Simulation summary

Within r²SCAN, CsScH2P2O8 in P21/c (+4.5% uniaxial strain along [100]) is found to have a lowest ω_opt(Γ) (< 0 if imaginary) of 35.49 1/cm, a relative permittivity εr (electronic contribution, averaged over directions) of 2.706 and a long-wavelength refractive index n∞ averaged over polarisation directions of 1.645.
SrRuN3 in Cmcm was studied in MACE-MPA-0 (machine-learned potential), where its lowest ω_opt(Γ) (< 0 if imaginary) equals 22.35 1/cm.
Sc₂Zn₅Hg in Amm2, #38 was studied in MACE-MPA-0 (machine-learned potential), where its lowest ω_opt(Γ) (< 0 if imaginary) equals 48.26 1/cm.
Within LDA, BaLa2SnO6 in R-3 is found to have a lowest ω_opt(Γ) (< 0 if imaginary) of 79.78 1/cm.
Within GGA-PBEsol, LuOs2Ge2 in I4/mmm is found to have a lowest ω_opt(Γ) (< 0 if imaginary) of 75.76 1/cm.
Within rVV10, C₃₂H₃₀O₈S₂ in P1̄, #2 is found to have a lowest ω_opt(Γ) (< 0 if imaginary) of 33.14 1/cm.
Within PET-MAD-S 1.6 (machine-learned potential), BiNbO₄ in I4₁/amd, #141 is found to have a lowest ω_opt(Γ) (< 0 if imaginary) of 25.23 1/cm.
Within PET-OMat-S (machine-learned potential), Ga₂Al₅Bi₇ in R3m, #160 is found to have a lowest ω_opt(Γ) (< 0 if imaginary) of 19.15 1/cm.